DFT results

Within DFT-PBE, a (10-10) slab of TaSiC2 (P63mc) (11.1 Å thin film) is found to have a work function of 4.67 eV.
Within r²SCAN+rVV10, a neutral selenium-on-sulfur antisite (site 1 of 3) in Pt3TeS3Se2 (Cm) (calculated in a cell of 27 atoms) (remark: doubtful) is found to have a density of states within about 0.4 eV of the Fermi level of 0.206 states/eV per atom.
The (110) surface of IrNi2Au (Pmmm) (4.3 Å film) was studied in DFT-PBE, where its surface energy equals 1.56 J/m².
Barium at the potassium position (site 1 of 2) in AuKC2N2 (R-3) (1 in every 6 substituted) was studied in MACE-MPA-0 (machine-learned potential), where its substitution energy equals -2.08 eV.
Within PW91, a (100) slab of TaBiTe4 (Pmn21) (5.8 Å thin film) is found to have an ionization potential of 4.66 eV.
Within PET-OMAD-S (machine-learned potential), YLuAsBi (R3m) (remark: without LO-TO splitting) is found to have a top optical phonon of 168 cm⁻¹.
AlInCdO4 (R3m) was studied in DFT-PBEsol, where its mean electron mass equals 0.21 electron masses.
Within DFT-PBE, a (11-20) film of InAl2N3 (about 10 Å thick (on the ordered crystal's own axes), with Ga for the outermost In) is found to have a mean distance to the nearest neighbour of 1.902 Å, a height between the outermost atoms of 8.581 Å and a distance from a replaced site to the nearest atom of the rest of the film of 1.870 Å.
A (001) slab of alpha-VSr2O4 (12.6 Å thin film) was studied in DFT-PBEsol, where its surface energy equals 0.68 J/m².
A neutral Ag interstitial in AgAl3 (P-1) (32-atom cell) was studied in DFT-PBE, where its largest shift of a host atom equals 1.775 Å.
A 2D slab of SnHf2S6 (C2/m) (layer number N = 1) was studied in rev-vdW-DF2, where its energy of formation equals -1.22 eV per atom.
Within HSE06@PBE, HgCdCs2Cl6 (Fm-3m) is found to have a theoretical band gap of 1.67 eV.
yttrium monoaluminate (R-3c) was studied in PBE0@PBE, where its theoretical smallest direct gap equals 7.765 eV.
Within PET-MAD-S 1.6 (machine-learned potential), GaIn4P2As3 (Imm2) is found to have a bulk modulus of 60 GPa.
A (100) slab of Al8Co3 (C2/m) (4.0 Å thin film) was studied in DFT-PBE, where its density of states within about 0.2 eV of the Fermi level equals 0.975 states/eV per atom.
normal spinel dizinc stannate was studied in B3LYP (remark: doubtful), where its theoretical widest gap near the Fermi level equals 2.425 eV.
The (010) surface of NbVC (P21/m) (4.5 Å film) was studied in optB88-vdW (remark: doubtful: it includes the strain energy of another functional's geometry), where its surface energy equals 3.15 J/m².
Indium at the zinc position in ZnMg2O3 (Immm) (1 in every 5 substituted) was studied in DFT-PBE, where its lattice constant a equals 3.069 Å, its lattice constant b equals 4.326 Å, its lattice constant c equals 9.225 Å, its mean distance from the doped site to its 6 nearest neighbours equals 2.240 Å and its change in volume per atom equals 4.286 %.
Within PBE+D3(BJ), a 2D slab of diantimony tritelluride (Pnma) (2-layer) is found to have a theoretical band gap of 0.53 eV. Experimentally, Sb2Te3 (phase not stated) has a band gap of 0.3 eV (approximate value, p-type).
lithium bismuthate (R-3c) was studied in DFT-PBE, where its lattice constant a equals 5.452 Å, its lattice constant c equals 14.46 Å, its density equals 7.067 g/cm³, its mean distance to the nearest neighbour equals 1.966 Å and its shortest distance between two atoms equals 1.923 Å.
Within PBE+D3(BJ), Hg3AsSe4I (P63mc) is found to have a volume of 28.6 Å³ per atom.
Within DFT-PBEsol, a (100) slab of ε-InAu3 (4.7 Å thin film) is found to have a work function of 4.72 eV.
A sheet of CuSnO2 (P4mm) (4 layers) was studied in rev-vdW-DF2 (remark: doubtful), where its work function equals 5.39 eV.
Within DFT-PBE, a (001) slab of iridium(IV) oxide (P42/mnm) (7.9 Å thin film) is found to have a work function of 4.96 eV.
A film, in (110) orientation, of KSF (~12 Å thick, outermost F replaced by H) was studied in DFT-r2SCAN, where its electron affinity equals 0.54 eV.
Within DFT (LDA), a (0001) slab of beta-trisilicon tetranitride (7.3 Å thin film) is found to have an electron affinity of 4.20 eV. Experiment gives Si3N4 (amorphous) an electron affinity of 2 eV.
YInAlGaO6 (R3) was studied in DFT-r2SCAN, where its elastic constant C33 equals 213.2 GPa, its elastic constant C44 equals 84.80 GPa, its highest zone-centre vibration of the computed cell equals 706.8 cm⁻¹, its energy of mixing from In2AlGaO6 and Y2AlGaO6 in the R3 structure equals 20.48 meV/atom, its Poisson's ratio (Hill average) equals 0.276 and its longitudinal speed of sound in a polycrystal equals 6.870 km/s.
Within SCAN, the neutral hydrogen interstitial in Ge3STe2 (Cm) (24-atom simulation cell, with respect to the elemental phases) (remark: doubtful: it includes the strain energy of another functional's geometry) is found to have a defect formation energy of 1.04 eV.
Nitrogen at the carbon position (site 1 of 5) in 15R-carborundum (1 in every 20 substituted) was studied in DFT-r2SCAN (remark: doubtful: it includes the strain energy of another functional's geometry), where its substitution energy equals -0.02 eV.
The (010) surface of diaspore (HAlO2) (Pnma) (5.7 Å film) was studied in WC, where its ionization potential equals 7.28 eV.
Within DFT-PBE, SnBiSbTe4 (P21/m) (remark: doubtful: it includes the strain energy of another functional's geometry) is found to have an energy of formation of -0.20 eV per atom.
A neutral O vacancy in Al2CO (P-6m2) (32-atom cell, from the pure elements) was studied in DFT-PBEsol, where its defect formation energy equals 5.56 eV.